First-principles data

RPA@r2SCAN predicts that ZnHfO3 (R-3, no. 148) (remark: doubtful: it includes the strain energy of another functional's geometry) has a formation enthalpy of -2.85 eV/atom.

optPBE-vdW gives Cs2KMoF6 (Fm-3m) a polycrystalline Poisson's ratio ν (Hill average) of 0.289, a polycrystalline P-wave velocity of 3.781 km s⁻¹, a polycrystalline transverse sound velocity of 2.059 km s⁻¹ and an elastic Debye temperature θD of 251.6 K.

PET-OMat-S (machine-learned potential) gives NaCl-type NpTe a GH of 15.65 GPa, a Hill-averaged Young's modulus of 43.15 GPa, an elastic modulus C11 of 151.9 GPa, an elastic modulus C12 of 12.88 GPa, an elastic modulus C44 of 1.56 GPa and a polycrystalline Poisson's ratio ν (Hill average) of 0.379.

DFT (PBEsol) predicts that KScPb2O6 (P4/mmm) (at 6 GPa) has an average DOS within approximately ±0.2 eV of the Fermi level of 0.114 states/eV per atom.

PET-OMAD-S (machine-learned potential) gives Ti6InGaN2 (P4/mmm, no. 123) a GH of 49.77 GPa, a Hill-averaged Young's modulus of 134.6 GPa, an elastic modulus C11 of 216.5 GPa, an elastic modulus C12 of 116.6 GPa, an elastic modulus C13 of 116.9 GPa and an elastic modulus C33 of 229.8 GPa.

HSE06 hybrid DFT gives Li2YScSe4 (P2/m, no. 10) a theoretical smallest valence-to-conduction band gap at the same k-point of 2.149 eV.

r2SCAN meta-GGA gives CdSn4Se5 (I4/mmm, no. 139) a cell volume per atom of 26.7 Å³/atom.

r2SCAN meta-GGA gives TiNbC (P-3m1, no. 164) (P-3m1 ordering, 25% unlike pairs) an average DOS within approximately ±0.4 eV of the Fermi level of 0.705 states/eV per atom and an E − E(P-3m1 order, 12% unlike pairs) of 24.15 meV atom⁻¹.